According to transition-state theory on RPBE//r2SCAN+rVV10, the etch step (*Ge)(*GeH)2Ge• + COF2(g) → (*Ge)(*GeH)2GeF + COF(g) (the dangling bond taking F from COF2) on H-terminated Ge(110) (one H per surface Ge atom) (1.36 nm² cell) (remark: r2SCAN+rVV10 missed its lab check on barriers; semilocal DFT tends to lower or remove radicals' barriers) has a log base 10 of the number of barrier crossings per second per open site from the gas at 25 °C and 1 Torr of -19.1, a log base 10 of the number of barrier crossings per second per open site from the gas at 250 °C and 1 Torr of -9.6 and a log base 10 of the number of barrier crossings per second per open site from the gas at 600 °C and 1 Torr of -4.3. According to transition-state theory on ωB97M-V//r2SCAN+rVV10, the ligand transfer F* + HCOOH → HCOO* + HF, which hands HCOO to a top Mg atom (originally bonded to 5 F) on MgF2(110) (1.58 nm² cell) (remark: r2SCAN+rVV10 missed its lab check on barriers; a lower path may exist) has a log10 of the rate in s⁻¹ at which a free site reacts over the barrier with the gas at 1 Torr, 350 °C of 3.0, a log10 of the rate coefficient in s⁻¹ for crossing the activation barrier from the adsorbed state, 150 °C of -1.1, a log10 of the rate coefficient in s⁻¹ for crossing the activation barrier from the adsorbed state, 250 °C of 1.5 and a log10 of the rate coefficient in s⁻¹ for crossing the activation barrier from the adsorbed state, 350 °C of 3.3. At the transition-state theory on HSE06-D3(BJ)//r2SCAN+rVV10 level, the etch step (*N)2(*NH)SiF + HF(g) → (*N)(*NH)SiF2 + *NH (HF breaking the Si-N back bond (to *N)) on non-crystalline Si3N4 with areal densities of 4.3 fluorine atoms/nm² and 4.3 NH groups/nm² (at the Si that starts bonded to F at 1.59, N at 1.69, N at 1.80 and N at 1.84 Å, whose 1.80 Å bond breaks, 1.16 nm² cell) (remark: r2SCAN+rVV10 missed its lab check on barriers; its edge-sharing tetrahedra may be unusually reactive; one patch of a glass that a learned potential made; one site of one small amorphous model; the surface is metastable, as it has a lower form) shows a log base 10 of the number of barrier crossings per second per open site from the gas at 25 °C and 1 Torr of -11.5, a log base 10 of the number of barrier crossings per second per open site from the gas at 250 °C and 1 Torr of -5.7, a log base 10 of the number of barrier crossings per second per open site from the gas at 600 °C and 1 Torr of -2.5, a log₁₀[k(25 °C)/s⁻¹] for reaction from the adsorbed complex of -9.0, a log₁₀[k(250 °C)/s⁻¹] for reaction from the adsorbed complex of -0.1 and a log₁₀[k(600 °C)/s⁻¹] for reaction from the adsorbed complex of 4.6. According to transition-state theory on HSE06-D3(BJ)//r2SCAN+rVV10 with a CCSD(T) cluster correction, the etch step (*O)3Si(OH) + H2O(g) → (*O)2Si(OH)2 + *OH (H2O breaking the Si-O back bond, with a neighbouring group of the surface as the proton's relay) on α-quartz SiO2(10-10) with 7.6 vicinal silanols per nm² (1.31 nm² cell) (remark: r2SCAN+rVV10 missed its lab check on barriers) has a log base 10 of the number of barrier crossings per second per open site from the gas at 25 °C and 1 Torr of -35.5, a log base 10 of the number of barrier crossings per second per open site from the gas at 250 °C and 1 Torr of -19.8, a log base 10 of the number of barrier crossings per second per open site from the gas at 600 °C and 1 Torr of -11.4, a log₁₀[k(25 °C)/s⁻¹] for reaction from the adsorbed complex of -34.1, a log₁₀[k(250 °C)/s⁻¹] for reaction from the adsorbed complex of -14.5 and a log₁₀[k(600 °C)/s⁻¹] for reaction from the adsorbed complex of -4.2. According to transition-state theory on RPBE//r2SCAN+rVV10, the etch step NF3(g) → 2 F (each on 3 Ni) + NF (on 3 Ni) (NF3 breaking its N-F bond) on adsorbate-free Ni(111) (0.83 nm² cell) (remark: not checked against measurements) has a log10 of the rate in s⁻¹ at which a free site reacts over the barrier with the gas at 1 Torr, 250 °C of -3.1 and a log10 of the rate in s⁻¹ at which a free site reacts over the barrier with the gas at 1 Torr, 600 °C of -0.8. According to transition-state theory on RPBE//r2SCAN+rVV10, the etch step SF6(g) → F (on 2 Ta) + 4 F (each on 3 Ta) + SF (on 4 Ta) (SF6 breaking its S-F bond) on adsorbate-free Ta(110) (1.23 nm² cell) (remark: not checked against measurements) has a log10 of the rate in s⁻¹ at which a free site reacts over the barrier with the gas at 1 Torr, 250 °C of -0.6 and a log10 of the rate in s⁻¹ at which a free site reacts over the barrier with the gas at 1 Torr, 600 °C of 1.2. According to transition-state theory on HSE06-D3(BJ)//r2SCAN+rVV10, the reaction O-H* + WF6 → O-WF5* + HF (first ligand exchange) on hydroxylated α-Al2O3(0001), with 5.1 terminal OH and 5.1 bridging OH per nm² (1.37 nm² cell) (remark: r2SCAN+rVV10 missed its lab check on barriers; a lower path may exist) has a decadic logarithm of the rate of passage over the barrier (s⁻¹ per empty site) starting from gas at 1 Torr and 100 °C of 2.3, a decadic logarithm of the rate of passage over the barrier (s⁻¹ per empty site) starting from gas at 1 Torr and 200 °C of 2.0, a decadic logarithm of the rate of passage over the barrier (s⁻¹ per empty site) starting from gas at 1 Torr and 300 °C of 1.7, a decadic logarithm of the rate of passage over the barrier (s⁻¹ per empty site) starting from gas at 1 Torr and 400 °C of 1.6, a log10(kf/s⁻¹) at 100 °C starting from the adsorbed pre-reaction complex of 3.2 and a log10(kf/s⁻¹) at 200 °C starting from the adsorbed pre-reaction complex of 5.3. According to transition-state theory on RPBE//r2SCAN+rVV10, the reaction NH3(g) + C2H5* → NH2* + C2H6(g) (exchange with a surface group; the molecule's H atom bonds to the surface group's C atom, and the rest of the molecule stays on the surface) at a surface In atom on otherwise bare InN(11-20) (a neighbouring N bears H, 1.40 nm² cell) (remark: not checked against measurements; the barrier may be largely the molecule's release from another site) has a decadic logarithm of the rate per available site in 1/s, from the gas phase over the barrier, at 1 Torr and 400 °C of -3.1, a decadic logarithm of the rate per available site in 1/s, from the gas phase over the barrier, at 1 Torr and 550 °C of -2.1, a decadic logarithm of the rate per available site in 1/s, from the gas phase over the barrier, at 1 Torr and 700 °C of -1.3, a lg(k/s⁻¹), adsorbed state → TS, at 400 °C of 1.2, a lg(k/s⁻¹), adsorbed state → TS, at 550 °C of 3.4 and a lg(k/s⁻¹), adsorbed state → TS, at 700 °C of 4.9. At the transition-state theory on rev-vdW-DF2//r2SCAN+rVV10 level, the reaction Si-H* + InCl3 → Si-InCl2* + HCl (ligand exchange on a hydrogen-ended surface) on Si(100)-2×1 slab with the dangling bond of every dimer atom saturated by one H (1.18 nm² cell) (remark: not checked against measurements; a higher saddle may lie on the way; other bonds change too) shows a decadic logarithm of the rate of passage over the barrier (s⁻¹ per empty site) starting from gas at 1 Torr and 100 °C of -1.6, a decadic logarithm of the rate of passage over the barrier (s⁻¹ per empty site) starting from gas at 1 Torr and 200 °C of -0.9, a decadic logarithm of the rate of passage over the barrier (s⁻¹ per empty site) starting from gas at 1 Torr and 300 °C of -0.4, a decadic logarithm of the rate of passage over the barrier (s⁻¹ per empty site) starting from gas at 1 Torr and 400 °C of -0.1, a log10(kf/s⁻¹) at 100 °C starting from the adsorbed pre-reaction complex of 1.2 and a log10(kf/s⁻¹) at 200 °C starting from the adsorbed pre-reaction complex of 3.7. According to transition-state theory on HSE06-D3(BJ)//r2SCAN+rVV10 with a ωB97M-V cluster correction, the etch step (*C)3CH + HCl(g) → (*C)3CCl + H2(g) (HCl replacing H) on diamond(111):H at one monolayer, one H bonded to each outermost C atom (0.88 nm² cell) (remark: r2SCAN+rVV10 missed its lab check on barriers; the saddle may be that of another motion) has a log base 10 of the number of barrier crossings per second per open site from the gas at 25 °C and 1 Torr of -45.5, a log base 10 of the number of barrier crossings per second per open site from the gas at 250 °C and 1 Torr of -23.9, a log base 10 of the number of barrier crossings per second per open site from the gas at 600 °C and 1 Torr of -12.1 and a log₁₀[k(25 °C)/s⁻¹] for reaction from the adsorbed complex of -39.5. At the transition-state theory on r2SCAN+rVV10 level, the ligand transfer F* + AlCl(CH3)2 → CH3* + AlFCl(CH3), which hands CH3 to the added Zr atom (originally bonded to 6 F) on β-ZrF4(100) with one ZrF4 adunit (1.54 nm² cell) (remark: this method missed its lab check on barriers; a higher saddle may lie on the way; a lower path may exist; a surface atom is also pulled from its site; the products lie above the transition state) shows a log10 of the rate in s⁻¹ at which a free site reacts over the barrier with the gas at 1 Torr, 350 °C of 2.0, a log10 of the rate coefficient in s⁻¹ for crossing the activation barrier from the adsorbed state, 150 °C of -1.4, a log10 of the rate coefficient in s⁻¹ for crossing the activation barrier from the adsorbed state, 250 °C of 0.9 and a log10 of the rate coefficient in s⁻¹ for crossing the activation barrier from the adsorbed state, 350 °C of 2.5. According to transition-state theory on HSE06-D3(BJ)//r2SCAN+rVV10, the etch step NF3(g) → F (on 1 Si) + NF2 (on 1 Ge) (NF3 breaking its N-F bond) on bare Si0.5Ge0.5(100) with buckled dimers (p(2×2)) (1.22 nm² cell) (remark: not checked against measurements; one random arrangement of the alloy) has a log base 10 of the number of barrier crossings per second per open site from the gas at 25 °C and 1 Torr of -0.1, a log base 10 of the number of barrier crossings per second per open site from the gas at 250 °C and 1 Torr of 1.0, a log base 10 of the number of barrier crossings per second per open site from the gas at 600 °C and 1 Torr of 1.8, a log₁₀[k(25 °C)/s⁻¹] for reaction from the adsorbed complex of 8.7 and a log₁₀[k(250 °C)/s⁻¹] for reaction from the adsorbed complex of 10.6. According to transition-state theory on HSE06-D3(BJ)//r2SCAN+rVV10 with a ωB97M-V cluster correction, the etch step (*C)3Si• + SF4(g) → (*C)3SiF + SF3(g) (the dangling bond taking F from SF4) on H-terminated 4H-SiC(0001) (one H per surface Si atom) (0.98 nm² cell) (remark: r2SCAN+rVV10 missed its lab check on barriers; on the hexagonally stacked one of this polytype's two terraces; semilocal DFT tends to lower or remove radicals' barriers) has a log base 10 of the number of barrier crossings per second per open site from the gas at 25 °C and 1 Torr of -6.4, a log base 10 of the number of barrier crossings per second per open site from the gas at 250 °C and 1 Torr of -2.6, a log base 10 of the number of barrier crossings per second per open site from the gas at 600 °C and 1 Torr of -0.3, a log₁₀[k(25 °C)/s⁻¹] for reaction from the adsorbed complex of 1.1, a log₁₀[k(250 °C)/s⁻¹] for reaction from the adsorbed complex of 6.3 and a log₁₀[k(600 °C)/s⁻¹] for reaction from the adsorbed complex of 9.0. According to transition-state theory on RPBE//r2SCAN+rVV10, the reaction SiCl4(g) → SiCl3* + Cl* (dissociative adsorption; SiCl3 goes to the Ge atom and Cl to the Sn atom) at neighbouring atoms of two dimers in one row (bare Ge and bare Sn) on otherwise H-terminated Ge(001)-(2×1) (2.56 nm² cell) (remark: r2SCAN+rVV10 missed its lab check on barriers; a lower path may exist) has a decadic logarithm of the rate per available site in 1/s, from the gas phase over the barrier, at 1 Torr and 300 °C of -6.8, a decadic logarithm of the rate per available site in 1/s, from the gas phase over the barrier, at 1 Torr and 400 °C of -5.6 and a decadic logarithm of the rate per available site in 1/s, from the gas phase over the barrier, at 1 Torr and 500 °C of -4.6. At the transition-state theory on rev-vdW-DF2//r2SCAN+rVV10 level, the reaction H2 → H* + H* (dissociative adsorption) on pristine GaN(10-10) surface (0.99 nm² cell) (remark: r2SCAN+rVV10 missed its lab check on barriers) shows a decadic logarithm of the rate per available site in 1/s, from the gas phase over the barrier, at 1 Torr and 100 °C of 3.2, a decadic logarithm of the rate per available site in 1/s, from the gas phase over the barrier, at 1 Torr and 200 °C of 3.2, a decadic logarithm of the rate per available site in 1/s, from the gas phase over the barrier, at 1 Torr and 300 °C of 3.2 and a decadic logarithm of the rate per available site in 1/s, from the gas phase over the barrier, at 1 Torr and 400 °C of 3.3. According to transition-state theory on r2SCAN+rVV10, the etch step (*N)(*O)2Si(NH2) + HF(g) → (*N)(*O)2SiF + NH3(g) (HF replacing NH2) on amorphous Si2N2O with 1.7 NH2, 3.4 OH and 3.4 NH per nm² (at the Si that starts bonded to O at 1.63, O at 1.64, N at 1.71 and N at 1.72 Å, whose 1.71 Å bond breaks, 1.18 nm² cell) (remark: this method missed its lab check on barriers; its edge-sharing tetrahedra may be unusually reactive; one patch of a glass that a learned potential made; one site of one small amorphous model; the surface is metastable, as it has a lower form) has a log base 10 of the number of barrier crossings per second per open site from the gas at 600 °C and 1 Torr of 4.0, a log₁₀[k(25 °C)/s⁻¹] for reaction from the adsorbed complex of 2.0, a log₁₀[k(250 °C)/s⁻¹] for reaction from the adsorbed complex of 6.7 and a log₁₀[k(600 °C)/s⁻¹] for reaction from the adsorbed complex of 9.3. At the transition-state theory on RPBE//r2SCAN+rVV10 level, the reaction NH3(g) → NH2* + H* (dissociative adsorption; NH2 goes to the In atom and H to the As atom) at two bonded surface atoms (bare In and bare As) on bare InAs(110) (1.57 nm² cell) (remark: r2SCAN+rVV10 missed its lab check on barriers) shows a decadic logarithm of the rate per available site in 1/s, from the gas phase over the barrier, at 1 Torr and 400 °C of -6.9, a decadic logarithm of the rate per available site in 1/s, from the gas phase over the barrier, at 1 Torr and 550 °C of -5.0, a decadic logarithm of the rate per available site in 1/s, from the gas phase over the barrier, at 1 Torr and 700 °C of -3.7, a lg(k/s⁻¹), adsorbed state → TS, at 400 °C of -0.6, a lg(k/s⁻¹), adsorbed state → TS, at 550 °C of 1.9 and a lg(k/s⁻¹), adsorbed state → TS, at 700 °C of 3.7. At the transition-state theory on rev-vdW-DF2//r2SCAN+rVV10 level, the etch step ClF3(g) → ClF2 (near the surface, with no covalent bond to it) + F (on 1 Se), where the ClF2 is held as an anion (ClF3 breaking its Cl-F bond) on monolayer MoSe2 (1.51 nm² cell) (remark: not checked against measurements) shows a log base 10 of the number of barrier crossings per second per open site from the gas at 600 °C and 1 Torr of 4.3, a log₁₀[k(25 °C)/s⁻¹] for reaction from the adsorbed complex of 10.8, a log₁₀[k(250 °C)/s⁻¹] for reaction from the adsorbed complex of 11.6 and a log₁₀[k(600 °C)/s⁻¹] for reaction from the adsorbed complex of 12.1. According to transition-state theory on HSE06-D3(BJ)//r2SCAN+rVV10, the reaction AlMe3 → AlMe2* + Me* (dissociative adsorption) on bare monoclinic WO3(001) (1.08 nm² cell) (remark: r2SCAN+rVV10 missed its lab check on barriers) has a decadic logarithm of the rate per available site in 1/s, from the gas phase over the barrier, at 1 Torr and 200 °C of 1.5, a decadic logarithm of the rate per available site in 1/s, from the gas phase over the barrier, at 1 Torr and 300 °C of 1.0 and a decadic logarithm of the rate per available site in 1/s, from the gas phase over the barrier, at 1 Torr and 400 °C of 0.7.